[DFT-r2SCAN] orthorhombic Y4SnCBi (Cmcm): density of states at the Fermi level with spin-orbit coupling = 0.59 per eV per atom
[DFT-r2SCAN] tetragonal Sr2Zn3GaSn4 (P-4m2): density of states at the Fermi level with spin-orbit coupling = 0.23 per eV per atom
[DFT-r2SCAN] hexagonal Cu6AuSi (P-6m2): density of states at the Fermi level with spin-orbit coupling = 0.28 per eV per atom
[DFT-r2SCAN] rhombohedral Ta2PtAl3 (R-3m): density of states at the Fermi level with spin-orbit coupling = 0.42 per eV per atom, cohesive energy E_c including the spin-orbit interaction = 5.83 eV atom⁻¹
[DFT-r2SCAN] LaPd6Sb4 (P-6m2): density of states at the Fermi level with spin-orbit coupling = 0.35 per eV per atom
[DFT-r2SCAN] Pt9Cu3B5 (P-62m): density of states at the Fermi level with spin-orbit coupling = 0.22 per eV per atom, cohesive energy E_c including the spin-orbit interaction = 5.45 eV atom⁻¹
[DFT-r2SCAN] tetragonal Nb5PdPt4 (P4/mmm): density of states at the Fermi level with spin-orbit coupling = 0.58 per eV per atom
[DFT-r2SCAN] orthorhombic BaIrP (Cmce): density of states at the Fermi level with spin-orbit coupling = 0.32 per eV per atom
[DFT-r2SCAN] BaInSn (Imm2): density of states at the Fermi level with spin-orbit coupling = 0.12 per eV per atom
[DFT-r2SCAN] Ca4PtAg3 (Pm): density of states at the Fermi level with spin-orbit coupling = 0.45 per eV per atom
[r2SCAN+rVV10] hexagonal BaIn6Bi4 (P-6m2): density of states at the Fermi level with spin-orbit coupling = 0.32 per eV per atom
[DFT-r2SCAN] hexagonal SmMgPt (P-62m): density of states at the Fermi level with spin-orbit coupling = 0.76 per eV per atom
[DFT-r2SCAN] orthorhombic Ta2NbSb (Ama2): density of states at the Fermi level with spin-orbit coupling = 0.28 per eV per atom
[DFT-r2SCAN] hexagonal Y3IrIn3Si2 (P-62m): density of states at the Fermi level with spin-orbit coupling = 0.23 per eV per atom
[DFT-r2SCAN] tetragonal ScHfInAl (P4mm): density of states at the Fermi level with spin-orbit coupling = 0.66 per eV per atom
[DFT-r2SCAN] triclinic BiVS2 (P-1): density of states at the Fermi level with spin-orbit coupling = 0.27 per eV per atom
[DFT-r2SCAN] triclinic Ag2PbBiF8 (P-1): density of states at the Fermi level with spin-orbit coupling = 0.58 per eV per atom
[DFT-r2SCAN] monoclinic La2ThPaN4 (P2/m): density of states at the Fermi level with spin-orbit coupling = 0.40 per eV per atom
[DFT-r2SCAN] orthorhombic CaIrSn (Pnma): density of states at the Fermi level with spin-orbit coupling = 0.55 per eV per atom
[DFT-r2SCAN] orthorhombic Sr7Sn3O2 (Cmmm): density of states at the Fermi level with spin-orbit coupling = 0.33 per eV per atom
[DFT-r2SCAN] SrLa2YIr (P4/mmm): density of states at the Fermi level with spin-orbit coupling = 0.96 per eV per atom
[DFT-r2SCAN] Sc5Ni2Au (I4/mcm): density of states at the Fermi level with spin-orbit coupling = 0.94 per eV per atom
[DFT-r2SCAN] tetragonal PtAu4 (I4/m): density of states at the Fermi level with spin-orbit coupling = 0.33 per eV per atom
[DFT-r2SCAN] Pt5Zn4In (P4/mmm): density of states at the Fermi level with spin-orbit coupling = 0.22 per eV per atom